formula, space group, system, theory, remark, result
sapphire (Al2O3), -, "substitutional calcium impurity at the aluminum site adjacent to a substitutional zinc impurity at the aluminum site (CaAl–ZnAl), global-minimum configuration found for each charge state", HSE06, the pair may not be bound; its two charges lie on unlike sites or axes; not checked against measurements, double acceptor level (-1/-2) above Ev 1.93 eV; pressure coefficient of the energy separation from the VBM up to the (-1/-2) level 15 meV/GPa; rate of change with pressure of EC − ET for the (-1/-2) level 36 meV/GPa
AlTi, "P4/mmm, No. 123", "unsupported (110) film with a thickness of 1.27 nm, made, Miller indices of the four-atom cell, 9-layer slab, Al-terminated on both sides, 300 K, transport along [001]", PBEsol on rescaled r2SCAN geometries, not checked against measurements; a lower magnetic state may have been missed, G_ball/W 8.68 G₀/nm; conductance per unit cross-section in the ballistic limit 0.535 ×10¹⁵ S/m²; specific ballistic conductance (G/A) divided by its bulk value 0.721; σ/σ_bulk (same constant τ) 0.582
Al3Nb, "I4/mmm, No. 139", "Cu dissolved, element-rich limits at μi = μi(pure element) or where a vacancy formation energy reaches zero, other compounds neglected", optB86b-vdW on r2SCAN geometries, the same calculation in r2SCAN missed its lab check, "Q (V_Al mechanism, equilibrium, Nb-rich, from the most stable site) 3.18 eV; equilibrium activation energy for diffusion by the Al vacancy mechanism, relative to its most stable site (Al-rich limit) 3.76 eV"
amorphous oxide of Ga and Zn in the atomic ratio 1:1, -, "Ga atom (bonded to 5 O; to 6 O without the defect; 3.50 Å from the defect) at interstitial H (charge -1; as a hydroxyl; nearest metals Zn at 2.2 Å, Zn at 2.5 Å, Ga at 2.7 Å, Ga at 2.8 Å and Ga at 3.0 Å)", r2SCAN, such values missed their lab check; a learned potential made the glass; metals trap two of the electrons, quadrupole interaction constant C_Q of the ⁷¹Ga nucleus 14.9 MHz; electric field gradient asymmetry parameter 0.77